Within transition-state theory on rev-vdW-DF2//r²SCAN+rVV10, the etch step (*Si)2(*SiH)Si(OH) + HF(g) → (*Si)(*SiH)SiF(OH) + *SiH (HF breaking the Si-Si back bond) on Si(100)-(2×1), with one H on each dimer atom (1.18 nm² cell) (remark: r2SCAN+rVV10 missed its lab check on barriers; a lower path may exist) is found to have a log10 of the rate of crossing the barrier in s⁻¹ (from the gas at 1 Torr, per free site, 25 °C) of -16.2, a log10 of the rate of crossing the barrier in s⁻¹ (from the gas at 1 Torr, per free site, 250 °C) of -8.2, a log10 of the rate of crossing the barrier in s⁻¹ (from the gas at 1 Torr, per free site, 600 °C) of -3.8, a log10 of the rate constant of crossing the barrier in s⁻¹ (from the adsorbed state, 25 °C) of -14.3, a log10 of the rate constant of crossing the barrier in s⁻¹ (from the adsorbed state, 250 °C) of -2.9 and a log10 of the rate constant of crossing the barrier in s⁻¹ (from the adsorbed state, 600 °C) of 3.1.
Within transition-state theory on RPBE//r²SCAN+rVV10, the reaction O-HfBr3* + H → O-HfBr2* + HBr (ligand's removal by a hydrogen atom; following O-H* + HfBr4 → O-HfBr3* + HBr; the grafted Hf is bonded to one O and one OH of the surface) on α-cristobalite SiO2(101) with 4.9 single silanols per nm² (1.63 nm² cell) (remark: not checked against measurements; a lower path may exist; the products lie above the transition state) is found to have a log10 of the rate of crossing the barrier in s⁻¹ (from the gas at 1 Torr, per free site, 100 °C) of -3.7, a log10 of the rate of crossing the barrier in s⁻¹ (from the gas at 1 Torr, per free site, 200 °C) of -1.8, a log10 of the rate of crossing the barrier in s⁻¹ (from the gas at 1 Torr, per free site, 300 °C) of -0.7 and a log10 of the rate of crossing the barrier in s⁻¹ (from the gas at 1 Torr, per free site, 400 °C) of 0.2.